Simulation summary

| formula | system | theory | remark | result |
|---|---|---|---|---|
| amorphous In-Ga-Zn oxide (In:Ga:Zn = 1:3:6) | Zn atom (bonded to 4 O; 2.97 Å from the defect) at interstitial H (charge -1; as a hydroxyl; nearest metals Zn at 2.2 Å, Zn at 2.4 Å, Ga at 2.4 Å, Zn at 2.7 Å and Zn at 2.8 Å) | r²SCAN | such values missed their lab check; a learned potential made the glass; metals trap two of the electrons, and in HSE06 such forms are almost never as stable as charge +1; includes a lasting rearrangement of the glass | quadrupole coupling C_Q of ⁶⁷Zn 28.3 MHz; field-gradient asymmetry η 0.17 |
| amorphous indium zinc oxide with an atomic In:Zn ratio of 1:5 | Zn atom (bonded to 4 O; 3.65 Å from the defect) at an O vacancy holding one H (charge -1; as H on metal; the missing O was bonded to 2 In and 2 Zn; nearest metals Zn at 1.8 Å, In at 2.3 Å, In at 2.4 Å, Zn at 2.7 Å and Zn at 3.6 Å) | r²SCAN | such values missed their lab check; a learned potential made the glass; it may ionize in a larger cell; metals trap two of the electrons, and in HSE06 such forms are almost never as stable as charge +1 | quadrupole coupling C_Q of ⁶⁷Zn -14.2 MHz; field-gradient asymmetry η 0.59 |
| amorphous Ga-Zn oxide (Ga:Zn = 1:2) | Zn atom (bonded to 4 O; 3.92 Å from the defect) at an O vacancy holding one H (charge +1; as H on metal; the missing O was bonded to 1 Ga and 2 Zn; nearest metals Ga at 1.7 Å, Zn at 1.9 Å, Zn at 3.3 Å, Zn at 3.3 Å and Ga at 3.3 Å) | HSE06 on r2SCAN geometries | such values missed their lab check; a learned potential made the glass | quadrupole coupling C_Q of ⁶⁷Zn 21.4 MHz |
| amorphous gallium zinc oxide with an atomic Ga:Zn ratio of 1:5 | Zn atom (neighbours O at 1.90, 1.91 and 1.98 Å; nearest metal Zn at 3.03 Å; 3.19 Å from the defect) at interstitial H (charge +1; as a hydroxyl; nearest metals Zn at 2.5 Å, Zn at 2.6 Å, Zn at 2.6 Å, Zn at 2.7 Å and Zn at 2.7 Å) | r²SCAN | such values missed their lab check; a learned potential made the glass; includes a lasting rearrangement of the glass | quadrupole coupling C_Q of ⁶⁷Zn 49.7 MHz; field-gradient asymmetry η 0.21 |
| amorphous indium zinc oxide with an atomic In:Zn ratio of 1:3 | Zn atom (bonded to 4 O; 2.45 Å from the defect) at an O vacancy with one H 3.9 Å away (charge -1; as H on metal; the missing O was bonded to 1 In and 3 Zn; the metals nearest to the vacant site are Zn at 1.5 Å, Zn at 1.7 Å, Zn at 1.8 Å, Zn at 2.6 Å and Zn at 2.9 Å) | HSE06 on r2SCAN geometries | such values missed their lab check; a learned potential made the glass; metals trap two of the electrons, and in HSE06 such forms are almost never as stable as charge +1 | quadrupole coupling C_Q of ⁶⁷Zn 10.6 MHz |
| amorphous indium zinc oxide with an atomic In:Zn ratio of 1:2 | Zn atom (bonded to 4 O at 1.91 to 2.04 Å), defect-free, melt-quenched sample 7 | r²SCAN | such values missed their lab check; a learned potential made the glass | quadrupole coupling C_Q of ⁶⁷Zn -21.3 MHz; field-gradient asymmetry η 0.32 |
| amorphous indium gallium zinc oxide with an atomic ratio of In:Ga:Zn = 5:1:6 | Zn atom (bonded to 4 O; 2.77 Å from the defect) at an O vacancy with one H 2.6 Å away (charge -1; as H on metal; the missing O was bonded to 2 In and 2 Zn; the metals nearest to the vacant site are In at 1.6 Å, In at 1.9 Å, Zn at 2.6 Å, Zn at 2.7 Å and Zn at 2.9 Å) | r²SCAN | such values missed their lab check; a learned potential made the glass; it may ionize in a larger cell; metals trap two of the electrons, and in HSE06 such forms are almost never as stable as charge +1; the sign means little, as η is near 1 | quadrupole coupling C_Q of ⁶⁷Zn 26.2 MHz; field-gradient asymmetry η 0.98 |